With PBEsol, we obtain for the band of the bend of OH bonded to B (mixed with the B-O stretch of OH bonded to B; the lower in wavenumber of 2 such; one mode per cell) at the reacting site before the step B-O-H* + HfCl4 → B-O-HfCl3* + HCl (earlier: BCl3 binds at O-H and loses Cl as HCl, then H2O replaces the grafted group's Cl with OH, releasing HCl (twice)) on (101) surface of α-cristobalite SiO2 with 4.9 Q³ silanols/nm² (in-plane cell area of 1.6 nm²) (remark: not checked against measurements; rough, from few k-points) an infrared intensity (per cell, summed over both in-plane directions) of 36 km/mol.